## 87R-SiC [R3m], +1.6% isotropic strain within the (0001) plane
mBEEF results
remark: doubtful: the result may have an error that comes from the set-up or the analysis
directional harmonic mean hole mass ⟨1/mh*⟩⁻¹: 0.542 m_e
observed: unstrained SiC (α, hexagonal, P63mc): hole mass = 1 m_e

## Cs2HfBr5I [I4mm], +1% isotropic strain within the (110) plane
DFT (r2SCAN) results
directional harmonic mean hole mass ⟨1/mh*⟩⁻¹: 0.992 m_e
E_strained − E_unstrained: 0.304 meV/atom
mean in-plane stress σ∥ (positive = tensile): 0.159 GPa

## Zr3GeO8 [I-42m], at 1.5 GPa
DFT (r2SCAN) results
directional harmonic mean hole mass ⟨1/mh*⟩⁻¹: 1.985 m_e

## YbAsO4 [I41/amd], under uniaxial strain of -3% in the [001] direction
MS0 results
remark: 4f levels left out
directional harmonic mean hole mass ⟨1/mh*⟩⁻¹: 2.717 m_e